DFT results

ZrSiO4 in I41/amd, Na migration by the interstitial mechanism, path: the lowest for long-range travel along one line, charge +1 by r2SCAN (remark: not checked against measurements) → migration barrier 0.17 eV, migration volume (positive if pressure raises the barrier) 0.6 Å³, slope of the migration barrier with tensile biaxial strain in the (001) plane -25 meV/%, slope of the migration barrier with tensile strain under uniaxial stress along [100] -12 meV/%
Zr<sub>3</sub>Al(111) surface Zr vacancy (L12, Al/Zr-terminated), bulk-truncated surface by RPBE (remark: the same calculation in r2SCAN missed its lab check on pure metals' adatoms) → migration barrier 0.82 eV, activation energy of diffusion, formation plus migration (stoichiometric crystal at 300 °C) 1.62 eV
beta-Ga2O3 in C2/m, F migration by the vacancy mechanism, path: the lowest for long-range travel along one line, on O's site, paired with a vacancy of O, charge +3 by HSE06 (remark: the pair may not be bound; not checked against measurements) → migration barrier 1.35 eV
niobium carbide (NbC) in #225, Mo diffusion by exchange with a vacancy, Nb-site substitutional–vacancy pair, vacancy also on the Nb site by PBEsol on r2SCAN geometries (remark: not checked against measurements; the ideal crystal is unstable in this method; activation energies built on it missed their lab check) → migration barrier (in all three dimensions) 4.90 eV, top of the highest hop in which the guest moves (above the lowest guest-vacancy pair) 4.63 eV
niobium nitride (NbN) in #187, interstitial Al diffusion by RPBE on r2SCAN geometries (remark: not checked against measurements) → migration barrier (within the (001) plane) 2.70 eV, upper bound on the migration barrier (in all three dimensions) 3.67 eV, solution energy at the highest saddle (against bulk Al) 10.23 eV
diamond cubic silicon in #227, vacancy-assisted diffusion of substitutional Ga on Si sites, path: the lowest for long-range travel, charge 0 by PBEsol → migration barrier 0.94 eV
aluminum (Al) in #225, vacancy-assisted diffusion of substitutional vanadium on Al sites, path: the lowest for long-range travel by RPBE → migration barrier 1.67 eV
Os in P63/mmc, Si migration by the vacancy mechanism, on Os's site, paired with a vacancy of Os by optB86b-vdW on r2SCAN geometries (remark: not checked against measurements) → migration barrier (within the (001) plane) 2.48 eV, upper bound on the migration barrier (in all three dimensions) 2.52 eV, top of the highest hop in which the guest moves (above the lowest guest-vacancy pair) 0.35 eV, solute-vacancy binding energy (positive if they attract) 0.50 eV
silicon monovacancy on the mixed nickel–silicon termination of MnP-type NiSi(010), bulk-truncated surface by RPBE (remark: the same calculation in r2SCAN missed its lab check on pure metals' adatoms; its lowest form is 2 × Si vacancy plus Si on Ni's site plus Ni adatom; a lower form of the defect may exist; this ideal face wouldn't be stable in equilibrium) → migration barrier (along [100]) 0.78 eV, activation energy of diffusion, formation plus migration (along [100], stoichiometric crystal at 300 °C) 1.32 eV, saddle-point energy relative to the unreconstructed defect (along [100]) 0.49 eV, migration barrier (across [100]) 1.00 eV, activation energy of diffusion, formation plus migration (across [100], stoichiometric crystal at 300 °C) 1.54 eV, saddle-point energy relative to the unreconstructed defect (across [100]) 0.71 eV
Al3Y in P63/mmc, interstitial Al by RPBE (remark: the same calculation in r2SCAN missed its lab check on diffusion in compounds) → migration barrier (in the basal plane) 0.10 eV, activation energy of diffusion, formation plus migration (in the basal plane, stoichiometric crystal at 300 °C) 3.15 eV, migration barrier (along c) 0.28 eV, activation energy of diffusion, formation plus migration (along c, stoichiometric crystal at 300 °C) 3.33 eV, migration barrier counted from the lowest metastable state on its path (along c) 0.21 eV
Ta2N in P-31m, Mo migration by the interstitial mechanism by optB86b-vdW on r2SCAN geometries (remark: not checked against measurements; a lower, disordered structure isn't counted) → migration barrier (within the (001) plane) 0.79 eV, migration barrier (in all three dimensions) 0.99 eV, solution energy at the highest saddle (against bulk Mo) 8.86 eV
vacancy left by removing one Al atom from the Al-terminated (101) surface of Os<sub>2</sub>Al<sub>3</sub>-type Ru<sub>2</sub>Al<sub>3</sub>, unreconstructed surface, lowest-energy termination by RPBE (remark: the same calculation in r2SCAN missed its lab check on pure metals' adatoms; this ideal face wouldn't be stable in equilibrium; uses lower magnetic states in which it wasn't relaxed) → migration barrier (along [010]) 1.07 eV, activation energy of diffusion, formation plus migration (along [010], stoichiometric crystal at 300 °C) 1.87 eV, migration barrier (across [010]) 1.62 eV, activation energy of diffusion, formation plus migration (across [010], stoichiometric crystal at 300 °C) 2.43 eV
vacancy left by removing one Al atom from the Al-terminated (111) surface of CsCl-type NiAl, unreconstructed surface, lowest-energy termination by PBEsol (remark: the same calculation in r2SCAN missed its lab check on pure metals' adatoms; this ideal face wouldn't be stable in equilibrium) → migration barrier 1.14 eV, activation energy of diffusion, formation plus migration (stoichiometric crystal at 300 °C) 1.67 eV
tantalum carbide (TaC) in #225, interstitial Si diffusion by optB86b-vdW on r2SCAN geometries (remark: not checked against measurements) → migration barrier (in all three dimensions) 2.91 eV, solution energy at the highest saddle (against bulk Si) 10.26 eV
polar orthorhombic hafnium oxide in #29, interstitial N diffusion, path: the lowest for long-range travel along one line, charge -3 by PBEsol (remark: depends on the cell's size; not checked against measurements) → migration barrier 1.27 eV
Al<sub>3</sub>Cu<sub>2</sub> in #164, Al self-interstitial by RPBE (remark: the same calculation in r2SCAN missed its lab check on diffusion in compounds) → migration barrier (in the basal plane) 0.43 eV, activation energy of diffusion, formation plus migration (in the basal plane, stoichiometric crystal at 300 °C) 1.59 eV, migration barrier (along c) 0.50 eV, activation energy of diffusion, formation plus migration (along c, stoichiometric crystal at 300 °C) 1.66 eV